compound	symmetry	system	theory	effective mass of electrons [m0]
triclinic In2AlGaSe4	P1, No. 1	+0.8% biaxial strain parallel to (010)	PBEsol	0.18